First-principles data

r2SCAN+rVV10 on r2SCAN geometries predicts that an extra Sr atom in hydrogenated amorphous silicon nitride (SiN:H) with 20% H (charge 0, mean over cells) (remark: not checked against measurements; the glass is a bond-switching model; a lower path may be missing; the guest binds to a flaw of the glass in some cells) has a barrier to migrate 10 Å from its lowest site of 3.31 eV.

DD-PBE0 on r2SCAN geometries predicts that Ge interstitial in a-La2O3 (q = +2, mean over supercells) (remark: not checked against measurements; a learned potential made the glass; a saddle is unconfirmed; a lower path may be missing; the glass settles at the lowest site, which raises the barrier) has a barrier to migrate 10 Å from its lowest site of 6.27 eV.